Simulation summary

| compound | space group | functional | remark | result |
|---|---|---|---|---|
| 14H-SiC | - | DFT-r2SCAN | signs depend on the cell's orientation | electronic part of the linear electro-optic coefficient r$_{33}$ -0.99 pm/V; electronic part of the linear electro-optic coefficient r$_{13}$ 0.55 pm/V; electronic part of the linear electro-optic coefficient r$_{51}$ 0.53 pm/V |
| alpha-eucryptite (LiAlSiO4) | R3 | DFT-r2SCAN | signs depend on the cell's orientation | electronic part of the linear electro-optic coefficient r$_{33}$ 0.00 pm/V; electronic part of the linear electro-optic coefficient r$_{22}$ -0.02 pm/V; electronic part of the linear electro-optic coefficient r$_{11}$ 0.00 pm/V; electronic part of the linear electro-optic coefficient r$_{51}$ 0.00 pm/V; electronic part of the linear electro-optic coefficient r$_{41}$ 0.00 pm/V; electronic part of the linear electro-optic coefficient r$_{13}$ 0.00 pm/V |
| PbAl$_{2}$O$_{4}$ (lead aluminum oxide) | Ama2 | DFT-r2SCAN | signs depend on the cell's orientation | electronic part of the linear electro-optic coefficient r$_{51}$ -0.08 pm/V; electronic part of the linear electro-optic coefficient r$_{13}$ -0.08 pm/V |
| Be$_{2}$PN$_{3}$ | Cmc2$_{1}$ | DFT-r2SCAN | signs depend on the cell's orientation | electronic part of the linear electro-optic coefficient r$_{42}$ 0.35 pm/V; electronic part of the linear electro-optic coefficient r$_{23}$ 0.37 pm/V |